Calculated properties

r²SCAN predicts that glassy Ge-S-Te-Se (22 at.% S, 20 at.% Te and 17 at.% Se, balance Ge) (remark: a learned potential made the glass) has a static k value of 14.727.
r²SCAN predicts that glassy SiBZrON (32 at.% Si, 3 at.% B, 2.6 at.% Zr, 39.3 at.% O and 23.1 at.% N) (remark: a learned potential made the glass) has a static k value of 5.998.
r²SCAN gives glassy SiAlON (23.4 at.% Si, 13.2 at.% Al, 57.1 at.% O and 6.3 at.% N) (remark: a learned potential made the glass) a static k value of 5.582.
r²SCAN predicts that glassy aluminum lead germanium zirconium oxide (Al0.46Pb0.23Ge0.16Zr0.15O1.54) (remark: a learned potential made the glass) has a static k value of 13.684.
r²SCAN gives glassy silicon aluminum magnesium oxide (Si0.59Al0.26Mg0.15O1.72) (remark: a learned potential made the glass) a static k value of 5.927.
r²SCAN gives glassy silicon sodium barium oxide (Si0.65Na0.22Ba0.13O1.54) (remark: a learned potential made the glass) a static k value of 6.049.
r²SCAN predicts that glassy Se-Sb-Ge-Sn (16 at.% Sb, 15 at.% Ge and 7 at.% Sn, balance Se) (remark: a learned potential made the glass) has a static k value of 18.726.
r²SCAN predicts that amorphous SiO2-B2O3 (molar ratio 70.1:29.9) (remark: a learned potential made the glass) has a static k value of 3.602.
r²SCAN predicts that glassy SiC (2.513 g/cc) (remark: a learned potential made the glass) has a static k value of 13.050.
r²SCAN predicts that amorphous Zn66In21Ga13 oxide (remark: a learned potential made the glass) has a static k value of 12.917.
r²SCAN gives glassy AlSiON (19.7 at.% Al, 19.7 at.% Si, 43.6 at.% O and 17 at.% N) (remark: a learned potential made the glass) a static k value of 7.303.
r²SCAN gives glassy B-doped Al2O3 (24 cation % B) (remark: a learned potential made the glass) a static k value of 6.910.
r²SCAN gives glassy Ge-Se-S-Sb (24 at.% Se, 23 at.% S and 13 at.% Sb, balance Ge) (remark: a learned potential made the glass) a static k value of 19.430.
r²SCAN predicts that glassy HfZrAlBaON (20.2 at.% Hf, 9.9 at.% Zr, 4.9 at.% Al, 3 at.% Ba, 44.6 at.% O and 17.3 at.% N) (remark: a learned potential made the glass) has a static k value of 19.949.
r²SCAN gives glassy hafnium niobium yttrium lanthanum oxide (Hf0.58Nb0.2Y0.12La0.1O1.99) (remark: a learned potential made the glass) a static k value of 21.217.
r²SCAN predicts that glassy lanthanum silicon oxide (La0.65Si0.35O1.675) (remark: a learned potential made the glass) has a static k value of 16.420.
r²SCAN gives glassy AlBaON (27.7 at.% Al, 17.7 at.% Ba, 45.3 at.% O and 9.3 at.% N) (remark: a learned potential made the glass) a static k value of 12.662.
r²SCAN predicts that glassy gallium hafnium oxide (Ga0.94Hf0.06O1.53) (remark: a learned potential made the glass) has a static k value of 11.623.
r²SCAN gives glassy Hf-Si-Zr-O (cation ratio Hf:Si:Zr = 63:30:7) (remark: a learned potential made the glass) a static k value of 13.202.
r²SCAN gives amorphous Si57B43 oxynitride with 16% N (remark: a learned potential made the glass) a static k value of 4.142.
r²SCAN predicts that glassy indium tin tungsten oxide (In0.9Sn0.05W0.05O1.6) (remark: a learned potential made the glass) has a static k value of 17.128.
r²SCAN predicts that glassy S-Ge-Te (31 at.% Ge and 31 at.% Te, balance S) (remark: a learned potential made the glass) has a static k value of 13.906.
r²SCAN gives amorphous La81Ti19 oxide (remark: a learned potential made the glass) a static k value of 24.577.
r²SCAN predicts that glassy hafnium tantalum oxide (Hf0.86Ta0.14O2.07) (remark: a learned potential made the glass) has a static k value of 19.644.
r²SCAN gives glassy S-Se-Ge-In (30 at.% Se, 23 at.% Ge and 7 at.% In, balance S) (remark: a learned potential made the glass) a static k value of 8.390.
r²SCAN gives amorphous Si58N42 at 2.800 g/cm³ (remark: a learned potential made the glass) a static k value of 11.196.
r²SCAN predicts that glassy IZO (In:Zn = 88:12) (remark: a learned potential made the glass) has a static k value of 15.670.
r²SCAN predicts that amorphous Hf81Y12Ti7 oxide (remark: a learned potential made the glass) has a static k value of 18.565.
r²SCAN gives glassy hafnium silicon niobium oxide (Hf0.52Si0.39Nb0.09O2.045) (remark: a learned potential made the glass) a static k value of 11.291.
r²SCAN predicts that amorphous Si56C26H13N5 at 2.048 g/cm³ (remark: a learned potential made the glass) has a static k value of 11.430.
r²SCAN gives amorphous Al67Hf17La16 oxynitride with 42% N (remark: a learned potential made the glass) a static k value of 15.019.
r²SCAN gives glassy ITZO (Sn:Zn:In = 49:35:16) (remark: a learned potential made the glass) a static k value of 14.497.